Simulation summary

TaNbTiSnS8 (P-1, No. 2) | rVV10 (remark: doubtful: the cell and its end members may not have kept one structure) | energy of mixing from Nb2TiSnS8 and Ta2TiSnS8 in the P-1 structure: -0.961 meV/atom